DFT results

baddeleyite-type hafnia, indium–vacancy complex (In_{Hf}–v_{O}) / r2SCAN / metastable transition level above valence band (+1/0) 2.96 eV / metastable transition level above valence band (0/-1) 2.53 eV